crystal  case  method  remark  initial-state O 1s binding-energy shift (relative to its element's mean in the defect-free film) [eV]  initial-state O 1s binding-energy shift (relative to the same atom without the defect) [eV]
low-density a-InGaZnO<sub>4</sub> (ρ = 5.24 g/cm³)  O atom (neighbours Ga at 1.87 Å (which has 4 O), Zn at 1.97 Å (3 O), In at 2.17 Å (5 O), Zn at 2.34 Å (3 O); 2.69 Å from the defect) at interstitial H (charge -1; as H on metal; nearest metals Zn at 1.6 Å, Zn at 1.8 Å, Zn at 3.3 Å, Ga at 3.4 Å and Ga at 3.7 Å)  r2SCAN  not checked against measurements; a learned potential made the glass; usually not the lowest form at this charge; without the cell's charged background, about 0.2 eV higher per unit of positive charge; with the core hole its sign may differ  -0.32  -0.32